DFT results

formula & symmetry & system & theory & remark & charge transition level ε(0/-1) at the dislocation core, relative to the bulk VBM [eV] & (0/-1) transition level above the bulk valence band maximum for the defect in bulk material [eV] \\
\hline
SiC & F-43m & Sc on Si's site at the C core of the 90° Shockley partial, Burgers vector 1/6⟨112⟩, line along ⟨110⟩, glide plane (111), core structure: glide set, with the double-period reconstruction, one defect per 12.3 Å of line & DFT-r2SCAN & not checked against measurements & 0.91 & 0.31 \\